Computed values

[DFT-PBEsol] NbFe2Co8 (C2/m, #12), under +5.4% shear between [010] and [100]: magnetization M = 1.3 Bohr magnetons per atom
[GFN1-xTB (tight binding)] Pd8Al (I4/mmm, #139), at 1.5 gigapascals: atomic volume = 15 A^3/atom
[N12] Nb2WReSe8 (Pmm2, #25) (remark: doubtful: it includes the strain energy of another functional's geometry): heat of formation = -0.6 eV per atom
[DFT-r2SCAN] Ni3AuCu2 (P6/mmm, #191) (remark: doubtful): magnetization M = 0.2 Bohr magnetons per atom